| Compound | Symmetry | Theory | Result |
|---|---|---|---|
| Au2Ti8N9 | P-3m1, no. 164 | r²SCAN | average volume per atom 10.6 Å³/atom |
| SrBeI4 | I4_1/amd, no. 141 | r2SCAN+rVV10 | average volume per atom 39.0 Å³/atom |
| Os4TlSb12 | Im-3, no. 204 | r²SCAN | total magnetic moment per atom 0.00 μB per atom |
| GeNb2MoS6 | P6_3/mcm, no. 193 | r2SCAN+rVV10 | total magnetic moment per atom 0.00 μB per atom |